DFT results

Within DFT (PBEsol), PdCd3 (Pm-3m) (-3% uniaxial strain along [001]) is found to have a ρ of 10.27 g/cm^3, an average distance from each atom to its closest neighbor of 2.919 Å, a shortest bond length from Pd to its first coordination sphere of 2.919 Å, a maximum first-shell bond length around palladium of 2.982 Å and a mean strain normal to the load axis of 1.338 %.
Within r2SCAN meta-GGA, ReWTaP3 (Cm) is found to have a ρ of 12.13 g/cm^3, an average distance from each atom to its closest neighbor of 2.444 Å, an a of 8.552 Å, a lattice constant b of 3.248 Å, a lattice parameter c of 6.492 Å and a conventional unit cell angle β of 102.1 deg.
In experiments on ZrSiO4 (zircon, I41/amd), the density is 4.56 g/cm³ (theoretical density). zirconium silicate (I-4m2) was studied in DFT (PBEsol), where its ρ equals 4.447 g/cm^3, its average distance from each atom to its closest neighbor equals 1.832 Å, its a equals 3.718 Å, its lattice parameter c equals 9.904 Å and its average distance from the Zr site to its 6 nearest neighbors equals 2.061 Å.
Within PBE+D3(BJ), MoWSeTe3 (P3m1) is found to have a ρ of 8.914 g/cm^3, an average distance from each atom to its closest neighbor of 2.660 Å, an a of 3.439 Å, a lattice parameter c of 13.48 Å and an average distance from the Mo site to its 6 nearest neighbors of 2.707 Å.
Within DFT (PBEsol), MoGa2B2 (Imm2) is found to have a ρ of 6.951 g/cm^3, an average distance from each atom to its closest neighbor of 2.029 Å, an a of 3.200 Å, a lattice constant b of 6.934 Å, a lattice parameter c of 5.534 Å and an average distance from the Ga site to its 7 nearest neighbors of 2.420 Å.
Within DFT (PBE), In3AsSb2 (P3m1) is found to have a ρ of 5.366 g/cm^3, an average distance from each atom to its closest neighbor of 2.775 Å, an a of 4.579 Å, a lattice parameter c of 22.60 Å and an average distance from the In site to its 4 nearest neighbors of 2.812 Å.
Within DFT (PBE), BiAu5 (R32) is found to have a ρ of 16.46 g/cm^3, an average distance from each atom to its closest neighbor of 2.906 Å, an a of 5.480 Å and an average distance from the Bi site to its 12 nearest neighbors of 3.084 Å.
Al6Sn (C2/m) was studied in DFT (PBEsol), where its ρ equals 3.723 g/cm^3, its average distance from each atom to its closest neighbor equals 2.847 Å, its a equals 9.401 Å, its lattice constant b equals 2.969 Å, its lattice parameter c equals 9.002 Å and its conventional unit cell angle β equals 95.04 deg.
As measured, BaPbO3 (Pm-3m) has a density of 8.3 g/cm³ (perovskite) and a = 4.273 Å (cubic perovskite). Within DFT (PBEsol), cubic barium metaplumbate (Pm-3m) is found to have a ρ of 8.289 g/cm^3, an average distance from each atom to its closest neighbor of 2.320 Å, an a of 4.284 Å and an average distance from the Pb site to its 6 nearest neighbors of 2.142 Å.
Within PBE+D3(BJ), Bi4SSe3I4 (Pm) is found to have a ρ of 7.101 g/cm^3, an average distance from each atom to its closest neighbor of 2.892 Å, an a of 8.616 Å, a lattice constant b of 4.193 Å, a lattice parameter c of 10.44 Å and a conventional unit cell angle β of 90.64 deg.
In5N3As2 (I-4m2) was studied in DFT (PBE), where its ρ equals 6.128 g/cm^3, its average distance from each atom to its closest neighbor equals 2.321 Å, its a equals 3.887 Å, its lattice parameter c equals 27.48 Å and its average distance from the N site to its 4 nearest neighbors equals 2.252 Å.
Within DFT (PBEsol), InSc3O6 (Cm) is found to have a ρ of 4.700 g/cm^3, an average distance from each atom to its closest neighbor of 2.039 Å, an a of 11.89 Å, a lattice constant b of 3.176 Å, a lattice parameter c of 6.769 Å and a conventional unit cell angle β of 107.2 deg.